Relaxed structures from a DFT study of the etch step *Hf + *OH + HF(g) + NH3(g) → *Hf-F + H2O(g) + NH3(g) (HF turning OH into H2O, with NH3 as the proton's relay) on amorphous HfO2 with 6.7 OH per nm²

They can include metastable forms and reference structures, such as a clean host or a free molecule. Learned potentials proposed many of the starting structures, and made any amorphous part.

A slab (FH18Hf28NO63), relaxed in r2SCAN+rVV10 with the first 49 atoms held:
111
Lattice="11.0452 0 0 -0.3012 10.8186 0 0 0 30" pbc="T T F"
H 3.936 6.808 6
O 4.147 7.473 6.655
H 0.503 1.544 7.021
H 2.618 3.776 7.005
O 1.034 0.885 7.479
O 1.971 3.436 7.627
H 6.892 8.544 7.691
O 1.544 9.102 7.87
O 9.528 8.735 8.066
Hf 3.057 7.979 8.209
H 4.377 10.627 8.22
O 2.018 6.307 8.3
O 4.565 9.685 8.312
O 6.901 8.257 8.61
Hf -0.088 9.996 8.559
O 10.165 4.413 8.75
Hf 2.333 1.742 8.914
O 4.261 1.958 8.916
Hf 1.026 4.792 8.981
H 6.879 6.044 8.958
O 9.872 0.572 9.287
O 6.962 5.309 9.578
O 7.571 2.533 9.751
Hf 8.725 8.243 9.782
O 1.72 0.124 9.932
Hf 5.617 9.168 10.042
O 1.548 3.061 10.13
Hf 8.717 4.309 10.109
O 3.958 7.954 10.117
Hf 5.618 2.347 10.356
O 9.403 6.454 10.389
O 10.53 9.066 10.431
O 5.564 0.263 10.567
Hf 8.797 1.012 10.78
O 7.66 9.826 10.836
O 0.983 5.385 10.872
O 5.046 4.194 10.951
O 6.887 7.56 10.973
O 9.74 2.813 11.216
Hf 6.206 5.764 11.69
O 1.466 8.172 11.661
Hf 0.733 10.249 11.7
Hf -0.152 6.857 11.828
Hf 0.517 3.438 11.92
O 7.726 4.499 11.956
O 4.279 2.079 12.061
O 6.846 1.814 12.203
Hf 3.387 7.977 12.179
O 5.192 9.052 12.168
O 9.956 0.169 12.264
O 0.983 1.481 12.341
O 4.176 6.115 12.335
O 2.795 10.183 12.546
Hf 5.144 0.295 12.636
O 10.29 5.039 12.59
Hf 7.385 8.697 12.743
Hf 4.033 3.992 12.79
O 9.41 8.094 12.797
O 2.083 3.908 13.151
O 6.741 6.888 13.467
O 6.692 10.462 13.482
Hf 7.488 3.125 13.59
O 5.797 4.261 13.597
O 0.451 9.91 13.73
O 0.394 6.871 13.92
Hf 10.79 1.065 13.991
O -0.069 3.161 14.223
O 3.013 8.119 14.244
O 8.866 1.734 14.279
O 4.443 0.136 14.533
Hf 10.239 5.162 14.572
O 8.301 4.674 14.843
Hf 10.163 8.602 14.759
O 7.938 8.768 14.84
Hf 2.254 10.093 14.766
H 5.814 4.876 14.908
O 3.206 5.223 15.021
Hf 7.904 0.131 15.138
O 1.562 1.232 15.074
O 6.571 1.884 15.085
Hf 1.871 3.331 15.144
O 3.896 2.851 15.166
Hf 7.421 6.714 15.385
Hf 1.936 6.808 15.381
O 9.624 10.525 15.398
O 9.464 6.836 15.625
O 0.741 5.045 15.831
O 5.897 5.317 15.828
O 0.989 8.63 15.861
Hf 4.919 1.374 16.071
H 8.45 3.818 16.678
O 3.112 10.721 16.704
O 6.241 10.745 16.708
Hf 4.209 4.71 16.813
O 6.676 7.618 16.99
H 6.132 9.837 17.042
O 2.39 3.568 17.215
O 2.939 6.476 17.183
O 5.061 2.859 17.543
H 2.524 10.784 17.461
H 9.34 2.813 17.643
N 8.798 3.67 17.631
H 1.729 4.138 17.625
H 6.106 7.107 17.589
H 9.433 4.434 17.842
H 3.144 6.94 17.998
H 5.717 2.983 18.263
H 7.755 3.621 18.545
O 4.95 5.579 18.457
H 5.625 5.115 18.969
F 6.937 3.575 19.221

A slab (FH18Hf28NO63), relaxed in r2SCAN+rVV10 with the first 49 atoms held:
111
Lattice="11.0452 0 0 -0.3012 10.8186 0 0 0 30" pbc="T T F"
H 3.936 6.808 6
O 4.147 7.473 6.655
H 0.503 1.544 7.021
H 2.618 3.776 7.005
O 1.034 0.885 7.479
O 1.971 3.436 7.627
H 6.892 8.544 7.691
O 1.544 9.102 7.87
O 9.528 8.735 8.066
Hf 3.057 7.979 8.209
H 4.377 10.627 8.22
O 2.018 6.307 8.3
O 4.565 9.685 8.312
O 6.901 8.257 8.61
Hf -0.088 9.996 8.559
O 10.165 4.413 8.75
Hf 2.333 1.742 8.914
O 4.261 1.958 8.916
Hf 1.026 4.792 8.981
H 6.879 6.044 8.958
O 9.872 0.572 9.287
O 6.962 5.309 9.578
O 7.571 2.533 9.751
Hf 8.725 8.243 9.782
O 1.72 0.124 9.932
Hf 5.617 9.168 10.042
O 1.548 3.061 10.13
Hf 8.717 4.309 10.109
O 3.958 7.954 10.117
Hf 5.618 2.347 10.356
O 9.403 6.454 10.389
O 10.53 9.066 10.431
O 5.564 0.263 10.567
Hf 8.797 1.012 10.78
O 7.66 9.826 10.836
O 0.983 5.385 10.872
O 5.046 4.194 10.951
O 6.887 7.56 10.973
O 9.74 2.813 11.216
Hf 6.206 5.764 11.69
O 1.466 8.172 11.661
Hf 0.733 10.249 11.7
Hf -0.152 6.857 11.828
Hf 0.517 3.438 11.92
O 7.726 4.499 11.956
O 4.279 2.079 12.061
O 6.846 1.814 12.203
Hf 3.387 7.977 12.179
O 5.192 9.052 12.168
O 9.97 0.169 12.26
O 4.179 6.116 12.336
O 1.001 1.484 12.361
O 2.796 10.165 12.539
Hf 5.156 0.301 12.627
O 10.295 5.041 12.592
Hf 7.38 8.697 12.749
Hf 4.037 3.988 12.79
O 9.407 8.098 12.79
O 2.084 3.925 13.144
O 6.736 6.889 13.474
O 6.683 10.461 13.496
Hf 7.489 3.132 13.604
O 5.795 4.265 13.6
O 0.456 9.916 13.738
O 0.388 6.881 13.921
Hf 10.79 1.067 13.993
O -0.066 3.16 14.216
O 8.864 1.722 14.254
O 3.012 8.12 14.25
O 4.398 0.211 14.494
Hf 10.225 5.161 14.576
O 8.289 4.697 14.806
Hf 10.153 8.599 14.751
O 7.947 8.771 14.836
Hf 2.268 10.067 14.754
H 5.807 4.842 14.936
O 3.203 5.231 15.03
Hf 7.913 0.132 15.144
O 1.541 1.236 15.145
O 6.577 1.895 15.113
Hf 1.873 3.348 15.131
O 3.899 2.87 15.164
Hf 7.417 6.682 15.383
Hf 1.921 6.809 15.389
O 9.634 10.529 15.415
O 9.458 6.842 15.618
O 0.744 5.055 15.817
O 5.894 5.269 15.861
O 0.982 8.629 15.875
Hf 4.926 1.357 16.068
O 3.21 10.603 16.657
O 6.232 10.715 16.684
Hf 4.183 4.689 16.816
O 6.639 7.625 16.956
H 6.108 9.797 16.988
H 1.084 1.002 17.07
O 2.333 3.59 17.219
O 2.932 6.462 17.189
O 4.887 2.779 17.637
H 1.669 4.202 17.559
H 6.081 7.124 17.572
H 2.884 10.552 17.561
H 3.126 6.904 18.019
N 0.961 0.869 18.081
H 0.275 10.757 18.207
H 0.269 1.533 18.407
H 4.33 2.463 18.376
O 4.89 5.55 18.493
H 2.196 1.087 18.692
H 5.527 5.063 19.022
F 3.182 1.175 19.078

A slab (FH18Hf28NO63), relaxed in r2SCAN+rVV10 with the first 49 atoms held:
111
Lattice="11.0452 0 0 -0.3012 10.8186 0 0 0 30" pbc="T T F"
H 3.936 6.808 6
O 4.147 7.473 6.655
H 0.503 1.544 7.021
H 2.618 3.776 7.005
O 1.034 0.885 7.479
O 1.971 3.436 7.627
H 6.892 8.544 7.691
O 1.544 9.102 7.87
O 9.528 8.735 8.066
Hf 3.057 7.979 8.209
H 4.377 10.627 8.22
O 2.018 6.307 8.3
O 4.565 9.685 8.312
O 6.901 8.257 8.61
Hf -0.088 9.996 8.559
O 10.165 4.413 8.75
Hf 2.333 1.742 8.914
O 4.261 1.958 8.916
Hf 1.026 4.792 8.981
H 6.879 6.044 8.958
O 9.872 0.572 9.287
O 6.962 5.309 9.578
O 7.571 2.533 9.751
Hf 8.725 8.243 9.782
O 1.72 0.124 9.932
Hf 5.617 9.168 10.042
O 1.548 3.061 10.13
Hf 8.717 4.309 10.109
O 3.958 7.954 10.117
Hf 5.618 2.347 10.356
O 9.403 6.454 10.389
O 10.53 9.066 10.431
O 5.564 0.263 10.567
Hf 8.797 1.012 10.78
O 7.66 9.826 10.836
O 0.983 5.385 10.872
O 5.046 4.194 10.951
O 6.887 7.56 10.973
O 9.74 2.813 11.216
Hf 6.206 5.764 11.69
O 1.466 8.172 11.661
Hf 0.733 10.249 11.7
Hf -0.152 6.857 11.828
Hf 0.517 3.438 11.92
O 7.726 4.499 11.956
O 4.279 2.079 12.061
O 6.846 1.814 12.203
Hf 3.387 7.977 12.179
O 5.192 9.052 12.168
O 9.967 0.178 12.262
O 0.997 1.492 12.354
O 4.18 6.13 12.351
Hf 5.158 0.303 12.638
O 10.29 5.045 12.61
O 2.785 10.191 12.564
Hf 7.385 8.699 12.745
Hf 4.04 3.949 12.822
O 9.414 8.106 12.802
O 2.067 4.017 13.143
O 6.762 6.898 13.474
O 6.702 10.467 13.482
Hf 7.482 3.154 13.59
O 5.814 4.342 13.609
O 0.446 9.913 13.734
O 0.396 6.87 13.924
Hf 10.776 1.068 13.995
O -0.055 3.157 14.212
O 3.009 8.111 14.247
O 8.851 1.752 14.286
O 4.475 0.065 14.546
Hf 10.249 5.149 14.598
O 3.878 2.784 14.732
O 8.302 4.711 14.838
Hf 10.149 8.621 14.754
Hf 2.252 10.091 14.759
H 5.798 4.939 14.913
O 7.936 8.774 14.85
O 6.515 1.906 15.017
Hf 7.873 0.166 15.147
O 1.551 1.229 15.082
Hf 1.883 3.324 15.094
O 3.221 5.221 15.124
Hf 7.465 6.727 15.386
Hf 1.909 6.825 15.362
O 9.603 10.536 15.392
O 9.5 6.853 15.629
O 0.787 5.016 15.842
Hf 4.796 1.486 15.949
O 5.882 5.395 15.85
O 0.995 8.635 15.868
O 6.476 0.058 16.699
O 3.075 10.816 16.704
Hf 4.219 4.858 16.859
O 2.799 3.272 17.048
O 6.784 7.631 17.039
H 6.028 9.997 17.077
H 6.318 3.225 17.219
O 2.964 6.623 17.189
O 5.37 3.072 17.314
H 2.709 0.191 17.371
H 6.237 7.172 17.685
H 2.338 3.068 17.904
H 3.183 7.238 17.893
O 4.701 5.568 18.714
H 1.401 5.816 19.103
H 5.336 5.037 19.203
F 1.666 2.916 19.322
H 1.745 3.947 19.588
H 2.916 5.518 19.659
N 1.924 5.297 19.8
H 1.635 5.607 20.719

A slab (FH13Hf28O62), relaxed in r2SCAN+rVV10 with the first 49 atoms held:
104
Lattice="11.0452 0 0 -0.3012 10.8186 0 0 0 30" pbc="T T F"
H 3.936 6.808 6
O 4.147 7.473 6.655
H 0.503 1.544 7.021
H 2.618 3.776 7.005
O 1.034 0.885 7.479
O 1.971 3.436 7.627
H 6.892 8.544 7.691
O 1.544 9.102 7.87
O 9.528 8.735 8.066
Hf 3.057 7.979 8.209
H 4.377 10.627 8.22
O 2.018 6.307 8.3
O 4.565 9.685 8.312
O 6.901 8.257 8.61
Hf -0.088 9.996 8.559
O 10.165 4.413 8.75
Hf 2.333 1.742 8.914
O 4.261 1.958 8.916
Hf 1.026 4.792 8.981
H 6.879 6.044 8.958
O 9.872 0.572 9.287
O 6.962 5.309 9.578
O 7.571 2.533 9.751
Hf 8.725 8.243 9.782
O 1.72 0.124 9.932
Hf 5.617 9.168 10.042
O 1.548 3.061 10.13
Hf 8.717 4.309 10.109
O 3.958 7.954 10.117
Hf 5.618 2.347 10.356
O 9.403 6.454 10.389
O 10.53 9.066 10.431
O 5.564 0.263 10.567
Hf 8.797 1.012 10.78
O 7.66 9.826 10.836
O 0.983 5.385 10.872
O 5.046 4.194 10.951
O 6.887 7.56 10.973
O 9.74 2.813 11.216
Hf 6.206 5.764 11.69
O 1.466 8.172 11.661
Hf 0.733 10.249 11.7
Hf -0.152 6.857 11.828
Hf 0.517 3.438 11.92
O 7.726 4.499 11.956
O 4.279 2.079 12.061
O 6.846 1.814 12.203
Hf 3.387 7.977 12.179
O 5.192 9.052 12.168
O 9.944 0.134 12.261
O 0.959 1.452 12.314
O 4.175 6.111 12.33
O 10.301 5.028 12.609
O 2.834 10.167 12.576
Hf 5.139 0.317 12.685
Hf 4.02 4.037 12.706
Hf 7.387 8.692 12.739
O 9.429 8.07 12.796
O 2.125 3.701 13.14
O 6.75 6.869 13.455
O 6.664 10.435 13.506
Hf 7.431 3.074 13.675
O 5.684 4.147 13.708
O 0.47 9.879 13.725
O 0.445 6.791 13.909
Hf 10.773 1.033 13.976
O -0.078 3.132 14.2
O 3.06 8.077 14.235
O 8.86 1.719 14.251
O 4.343 0.466 14.561
Hf 10.242 5.113 14.601
Hf 2.296 10.149 14.74
O 8.277 4.687 14.829
Hf 10.198 8.585 14.756
O 7.961 8.741 14.816
H 5.746 5.036 14.925
O 1.56 1.199 15.032
O 3.232 4.966 14.96
Hf 7.898 0.124 15.149
Hf 1.851 3.309 15.109
O 6.574 1.816 15.155
Hf 7.481 6.745 15.379
Hf 1.981 6.8 15.352
O 9.634 10.497 15.378
O 9.518 6.813 15.607
O 5.825 5.541 15.807
O 0.99 8.515 15.848
O 0.812 4.93 15.854
O 3.419 2.783 16.348
Hf 4.945 1.262 16.455
O 3.171 10.415 16.613
O 6.264 10.592 16.675
H 6.647 3.336 16.818
Hf 4.298 4.611 16.794
O 3.124 6.49 17.043
O 6.861 7.695 17.032
H 6.235 9.697 17.058
O 5.774 3.172 17.187
H 2.802 10.239 17.482
H 6.31 7.277 17.698
H 3.056 6.704 17.978
F 4.721 1.014 18.368
O 4.143 4.926 18.74
H 4.559 4.301 19.341
